Q: What does AM05 give for tetragonal LaP₂Ru₂ in I4/mmm, #139?
A: The density of states within about 0.2 eV of the Fermi level is 0.479 states/eV per atom.